First-principles data

compound & symmetry & case & functional & remark & result \\
\hline
cubic NiAu$_7$ & Fm$\bar{3}$m & Pt atom occupying an Au lattice site (PtAu) (next to 10 Au and 2 Ni), sublattice concentration 1/28 & AM05 & doubtful: it includes the strain energy of another functional's geometry & substitution energy 0.03 eV \\
tetragonal CaMgBi(100) slab & I4/mmm & 9.0 Å thin film & r2SCAN & - & mean distance to the nearest neighbour 3.127 Å; distance between the film's outermost nuclei 7.036 Å; shortest distance between two atoms 3.040 Å \\
monoclinic Hf$_2$TiS$_4$Se$_2$ & C2/m & 2D slab, 2-layer & HSE06+D3 & - & cleavage energy 0.27 J/m² \\
monoclinic Rh$_4$NiZn(010) slab & C2/m & 3.9 Å thin film & r²SCAN+rVV10 & - & spin polarisation near the Fermi level -38.60 %; largest spin moment on one atom 1.103 μB \\
tetragonal Sr$_2$Pt$_4$Si$_3$(100) slab & I$\bar{4}$m2 & 4.1 Å thin film & HSE06 & - & theoretical band gap 0.00 eV \\
Fe7Pt3Ni2 & P2/m & neutral O interstitial, 24-atom cell & N12 & - & density of states within about 0.4 eV of the Fermi level 0.966 states/eV per atom; spin polarisation near the Fermi level -26.03 %; net spin moment of the cell 41.33 μB; largest spin moment on one atom 2.596 μB \\
tetragonal Ba$_9$In$_4$ & I4/m & - & PET-OMAD-S (machine-learned potential) & - & energy of formation -0.31 eV per atom \\
Ti2MoAl & - & (110) film, about 14 Å thick, with Ta for the outermost Ti & HSE06 & - & theoretical band gap 0.00 eV \\
tetragonal MgHg$_4$Se$_5$(100) slab & I$\bar{4}$m2 & 8.7 Å thin film & BEEF-vdW & - & theoretical band gap 0.79 eV \\
orthorhombic MgCdTe$_2$(100) slab & Pmn2$_1$ & 11.4 Å thin film & HSE06 & - & mean distance to the nearest neighbour 2.769 Å; distance between the film's outermost nuclei 9.617 Å; shortest distance between two atoms 2.717 Å \\
monoclinic Sn$_6$Se$_5$ & C2/m & - & PET-OMAD-S (machine-learned potential) & - & bulk modulus 36 GPa \\
Ag2CdSnTe4 & I-42m & Sb substituting for Te, 1 in 16 & HSE06 & doubtful: it includes the strain energy of another functional's geometry & substitution energy 1.30 eV \\